{"formula": "free-standing SnO₂ in the rutile structure (P42/mnm, (110) slab, thickness = 4 cation layers)", "case": "-2% equibiaxial strain, adsorbate-free", "xc": "r2SCAN+rVV10", "remark": "not checked against measurements", "longitudinal in-plane stress along the cell's 3.14 Å side in an equally strained bulk crystal (tension taken as positive) [GPa]": -11.80, "normal stress in the film plane at 90° to the 3.14 Å cell edge for bulk material under identical strain (compression negative) [GPa]": -12.95, "magnitude of the in-plane shear component of the bulk stress tensor at the same strain (x along the 3.14 Å cell vector) [GPa]": 0.01, "surface stress f along the 3.14 Å cell axis (f > 0 for tension) [N/m]": 4.24, "surface stress ⊥ 3.14 Å cell edge (+ tensile, − compressive) [N/m]": 2.15, "magnitude of the shear component of the surface stress along the 3.14 Å axis [N/m]": 0.00}